Simulation summary

[transition-state theory on optB88-vdW//r²SCAN+rVV10] clean Mo(110), reaction [C4H9O3P]H* + Ru(EtCp)2 → [C4H9O3P]Ru(EtCp)* + EtCpH (Ru(EtCp)2 = bis(ethylcyclopentadienyl)ruthenium) at a full inhibitor layer of butylphosphonic acid (bound by BuPO3H2 → PC4H10O3* + ½ H2; 5.9 per nm²), less one molecule per cell,, 10 Pa gas pressure, 1.54 nm² cell (remark: not checked against measurements; from a constrained structure, not a true saddle; the final products' energy is unknown; the reference layer relaxed to a lower form; with estimated vibrations): log10 of the site-normalised net rate (s⁻¹) at 150 °C, parallel reactions not considered = -69.9, log10 of the site-normalised net rate (s⁻¹) at 250 °C, parallel reactions not considered = -56.8, log10 of the site-normalised net rate (s⁻¹) at 350 °C, parallel reactions not considered = -47.9
[transition-state theory on r²SCAN+rVV10] Cl-terminated Si(100)-(2×1), one Cl per surface dimer atom, reaction Cl* + PH3 → PH2* + HCl, 10 Pa gas pressure, 1.18 nm² cell (remark: this method missed its lab check on sticking probabilities): log10 of the site-normalised net rate (s⁻¹) at 150 °C, parallel reactions not considered = -8.5, log10 of the site-normalised net rate (s⁻¹) at 250 °C, parallel reactions not considered = -6.7, log10 of the site-normalised net rate (s⁻¹) at 350 °C, parallel reactions not considered = -5.4, log10 of the site-normalised net rate (s⁻¹) at 450 °C, parallel reactions not considered = -4.5
[transition-state theory on r²SCAN+rVV10] NH2/NH-terminated amorphous Si3N4 (4.3 NH2/nm², 4.3 NH/nm²), reaction [C2F3O2]* + MoO2Cl2 → Cl* + [C2F3O2]MoO2Cl at a full inhibitor layer of CF3COOH (bound by CF3COOH + NH2* → C2O2F3* + NH3; 3.4 per nm²), less one molecule per cell,, 10 Pa gas pressure, 1.16 nm² cell (remark: not checked against measurements; its edge-sharing tetrahedra may be unusually reactive; one patch of a glass that a learned potential made; the slab has a lower form; with estimated vibrations): log10 of the site-normalised net rate (s⁻¹) at 250 °C, parallel reactions not considered = -10.8, log10 of the site-normalised net rate (s⁻¹) at 400 °C, parallel reactions not considered = -8.6, log10 of the site-normalised net rate (s⁻¹) at 550 °C, parallel reactions not considered = -7.1
[transition-state theory on optB88-vdW//r²SCAN+rVV10] bare Cu(111), reaction Ta(NMe2)5 → C10H29N5Ta* + H* (by C-H scission; Ta(NMe2)5 = pentakis(dimethylamido)tantalum) at a full inhibitor layer of acetic acid (bound by AcOH → C2H3O2* + ½ H2; 6.7 per nm²), 1.48 nm² cell, gas at 10 Pa (remark: not checked against measurements; a higher saddle may lie on the way; a product has no bond to the surface, and might desorb; assumes that the H is carried off; the inhibitors move aside, over an unknown barrier; with estimated vibrations): log10 of the site-normalised net rate (s⁻¹) at 150 °C, parallel reactions not considered = -25.9, log10 of the site-normalised net rate (s⁻¹) at 250 °C, parallel reactions not considered = -21.3, log10 of the site-normalised net rate (s⁻¹) at 350 °C, parallel reactions not considered = -18.1
[transition-state theory on ωB97M-V//r²SCAN+rVV10] amorphous HfO2 with 6.7 OH per 100 Å² of surface, reaction ZrCl4 → ZrCl3* + Cl*, 10 Pa gas pressure, 1.19 nm² cell (remark: r2SCAN+rVV10 missed its lab check on sticking probabilities; includes a surface proton's move; one patch of a glass that a learned potential made; the product can fall back, so it assumes a further step that takes 1 s): log10 of the site-normalised net rate (s⁻¹) at 150 °C, parallel reactions not considered = -4.2, log10 of the site-normalised net rate (s⁻¹) at 250 °C, parallel reactions not considered = -3.2, log10 of the site-normalised net rate (s⁻¹) at 350 °C, parallel reactions not considered = -2.6, log10 of the site-normalised net rate (s⁻¹) at 450 °C, parallel reactions not considered = -2.1
[transition-state theory on HSE06-D3(BJ)//r²SCAN+rVV10] amorphous Ta2O5 with 4.7 OH per 100 Å² of surface, reaction [C5H13O2Si]* + Ru(tmm)(CO)3 → [C5H13O2Si]Ru(tmm)(CO)2* + CO (Ru(tmm)(CO)3 = tricarbonyl(trimethylenemethane)ruthenium) at a full inhibitor layer of trimethoxy(propyl)silane (bound by Si(nPr)(OMe)3 + H* → SiC5H13O2* + CH4O; 1.6 per nm²), less one molecule per cell,, 10 Pa gas pressure, 1.27 nm² cell (remark: not checked against measurements; an unconfirmed saddle; one patch of a glass that a learned potential made; the slab has a lower form; with estimated vibrations): log10 of the site-normalised net rate (s⁻¹) at 150 °C, parallel reactions not considered = -17.1, log10 of the site-normalised net rate (s⁻¹) at 250 °C, parallel reactions not considered = -14.0, log10 of the site-normalised net rate (s⁻¹) at 350 °C, parallel reactions not considered = -11.9
[transition-state theory on HSE06-D3(BJ)//r²SCAN+rVV10] amorphous Al2O3 with 7.2 OH per 100 Å² of surface, reaction WF6 → WF5* + F* at a full inhibitor layer of acetic acid (bound by AcOH + OH* → C2H3O2* + H2O; 5.4 per nm²), less one molecule per cell,, 10 Pa gas pressure, 1.11 nm² cell (remark: not checked against measurements; a higher saddle may lie on the way; a product has no bond to the surface, and might desorb; a surface atom is drawn up, over an unknown barrier; from a constrained structure, not a true saddle; one patch of a glass that a learned potential made; the reference layer relaxed to a lower form; the slab has a lower form; the top may be a constrained point on the way into the layer; with estimated vibrations): log10 of the site-normalised net rate (s⁻¹) at 250 °C, parallel reactions not considered = -22.0, log10 of the site-normalised net rate (s⁻¹) at 400 °C, parallel reactions not considered = -17.3, log10 of the site-normalised net rate (s⁻¹) at 550 °C, parallel reactions not considered = -14.2
[transition-state theory on r²SCAN+rVV10] hydroxylated m-ZrO2(-111) with 4.5 bridging OH/nm², reaction RuCp2 → Ru(C5H5)* + C5H5* (RuCp2 = bis(cyclopentadienyl)ruthenium), 10 Pa gas pressure, 1.33 nm² cell (remark: this method missed its lab check on sticking probabilities; the product can fall back, so it assumes a further step that takes 1 s; the saddle may be that of another motion; with estimated vibrations): log10 of the site-normalised net rate (s⁻¹) at 150 °C, parallel reactions not considered = -18.1, log10 of the site-normalised net rate (s⁻¹) at 250 °C, parallel reactions not considered = -17.0, log10 of the site-normalised net rate (s⁻¹) at 350 °C, parallel reactions not considered = -16.3, log10 of the site-normalised net rate (s⁻¹) at 450 °C, parallel reactions not considered = -15.8
[transition-state theory on ωB97M-V//r²SCAN+rVV10] methylated amorphous SiO2 with 2.8 Si-CH3/nm² and 1.4 OH/nm² (model of SiOCH), reaction O-H* + Hf(NMe2)4 → O-Hf(NMe2)3* + HNMe2 (Hf(NMe2)4 = tetrakis(dimethylamido)hafnium) at a full inhibitor layer of (dimethylamino)trimethylsilane (bound by SiMe3(NMe2) + H* → SiC3H9* + C2H7N; 0.7 per nm²), 10 Pa gas pressure, 1.45 nm² cell (remark: not checked against measurements; from a constrained structure, not a true saddle; one patch of a glass that a learned potential made; the slab may have a lower form; the top may be a constrained point on the way into the layer; with estimated vibrations): log10 of the site-normalised net rate (s⁻¹) at 150 °C, parallel reactions not considered = -2.2, log10 of the site-normalised net rate (s⁻¹) at 250 °C, parallel reactions not considered = -2.8, log10 of the site-normalised net rate (s⁻¹) at 350 °C, parallel reactions not considered = -3.2
[transition-state theory on optB88-vdW//r²SCAN+rVV10] clean Co(0001), reaction Ti(NMe2)4 → Ti(NMe2)3* + NMe2* (Ti(NMe2)4 = tetrakis(dimethylamido)titanium), 10 Pa gas pressure, 0.84 nm² cell (remark: r2SCAN+rVV10 missed its lab check on sticking probabilities; crowded by its periodic images; the product can fall back, so it assumes a further step that takes 1 s; the saddle may be that of another motion): log10 of the site-normalised net rate (s⁻¹) at 150 °C, parallel reactions not considered = 0.2, log10 of the site-normalised net rate (s⁻¹) at 250 °C, parallel reactions not considered = -0.4, log10 of the site-normalised net rate (s⁻¹) at 350 °C, parallel reactions not considered = -3.2, log10 of the site-normalised net rate (s⁻¹) at 450 °C, parallel reactions not considered = -5.3
[transition-state theory on rev-vdW-DF2//r²SCAN+rVV10] bare Pt(111), reaction Hf(MeCp)2Me2 → Hf(MeCp)2Me* + Me* (Hf(MeCp)2Me2 = dimethylbis(methylcyclopentadienyl)hafnium), 1.07 nm² cell, gas at 10 Pa (remark: this method missed its lab check on sticking probabilities; a lower, reacted state exists; its electronic state is in doubt; with estimated vibrations): log10 of the site-normalised net rate (s⁻¹) at 150 °C, parallel reactions not considered = 4.1, log10 of the site-normalised net rate (s⁻¹) at 250 °C, parallel reactions not considered = 4.1, log10 of the site-normalised net rate (s⁻¹) at 350 °C, parallel reactions not considered = 4.0, log10 of the site-normalised net rate (s⁻¹) at 450 °C, parallel reactions not considered = 2.4
[transition-state theory on optB88-vdW//r²SCAN+rVV10] clean W(110), reaction HfCl4 → HfCl3* + Cl* at a full inhibitor layer of benzaldehyde (bound by benzaldehyde → C7H5O* + ½ H2; 2.0 per nm²), less one molecule per cell,, 10 Pa gas pressure, 1.48 nm² cell (remark: not checked against measurements; the product can fall back, so it assumes a further step that takes 1 s; with estimated vibrations): log10 of the site-normalised net rate (s⁻¹) at 150 °C, parallel reactions not considered = -0.6, log10 of the site-normalised net rate (s⁻¹) at 250 °C, parallel reactions not considered = -0.4, log10 of the site-normalised net rate (s⁻¹) at 350 °C, parallel reactions not considered = -0.2
[transition-state theory on optB88-vdW//r²SCAN+rVV10] AlN(0001), with NH2 on three in four of the top Al atoms and NH3 on the rest, reaction N-H* + Ru(tmm)(CO)3 → N-Ru(CO)3(tmm·H)* (with one of the surface's NH2 pulled off it and onto the Ru in the product's settled form, so that the unit has no bond to the surface; Ru(tmm)(CO)3 = tricarbonyl(trimethylenemethane)ruthenium), 1.00 nm² cell, gas at 10 Pa (remark: r2SCAN+rVV10 missed its lab check on sticking probabilities; a lower path may exist; a product has no bond to the surface, and might desorb; other bonds change too; the polar slab has an unscreened field; the product can fall back, so it assumes a further step that takes 1 s; with estimated vibrations): log10 of the site-normalised net rate (s⁻¹) at 150 °C, parallel reactions not considered = -26.8, log10 of the site-normalised net rate (s⁻¹) at 250 °C, parallel reactions not considered = -24.1, log10 of the site-normalised net rate (s⁻¹) at 350 °C, parallel reactions not considered = -22.3, log10 of the site-normalised net rate (s⁻¹) at 450 °C, parallel reactions not considered = -20.9
[transition-state theory on rev-vdW-DF2//r²SCAN+rVV10] bare TiN(100) slab, reaction [C4H9O3P]H* + MoF6 → [C4H9O3P]MoF5* + HF at a full inhibitor layer of butylphosphonic acid (bound by BuPO3H2 → PC4H10O3* + ½ H2; 5.6 per nm²), 10 Pa gas pressure, 1.78 nm² cell (remark: not checked against measurements; from a constrained structure, not a true saddle; its electronic state is in doubt; the adsorbed precursor is ionized, so this holds only at about one per cell; the final products' energy is unknown; with estimated vibrations): log10 of the site-normalised net rate (s⁻¹) at 250 °C, parallel reactions not considered = -35.4, log10 of the site-normalised net rate (s⁻¹) at 400 °C, parallel reactions not considered = -27.6, log10 of the site-normalised net rate (s⁻¹) at 550 °C, parallel reactions not considered = -22.7
[transition-state theory on r²SCAN+rVV10] clean Ru(0001), reaction Ru(cymene)(chd) → C16H21Ru* + H* (by C-H scission; Ru(cymene)(chd) = (1,3-cyclohexadiene)(p-cymene)ruthenium) at a full inhibitor layer of butanethiol (bound by BuSH → C4H9S* + ½ H2; 5.7 per nm²), less one molecule per cell,, 10 Pa gas pressure, 1.57 nm² cell (remark: not checked against measurements; an unconfirmed saddle; assumes that the H is carried off; with estimated vibrations): log10 of the site-normalised net rate (s⁻¹) at 150 °C, parallel reactions not considered = -5.0, log10 of the site-normalised net rate (s⁻¹) at 250 °C, parallel reactions not considered = -4.6, log10 of the site-normalised net rate (s⁻¹) at 350 °C, parallel reactions not considered = -4.3
[transition-state theory on optB88-vdW//r²SCAN+rVV10] amorphous TiO2 with 4.1 OH per nm², reaction BuPO3H2 → O2P(OH)Bu* + H* (by O-H scission; BuPO3H2 = butylphosphonic acid), 1.46 nm² cell, gas at 10 Pa (remark: r2SCAN+rVV10 missed its lab check on sticking probabilities; one patch of a glass that a learned potential made; the product can fall back, so it assumes a further step that takes 1 s): log10 of the site-normalised net rate (s⁻¹) at 150 °C, parallel reactions not considered = 1.2, log10 of the site-normalised net rate (s⁻¹) at 250 °C, parallel reactions not considered = 1.1, log10 of the site-normalised net rate (s⁻¹) at 350 °C, parallel reactions not considered = 0.8, log10 of the site-normalised net rate (s⁻¹) at 450 °C, parallel reactions not considered = -1.0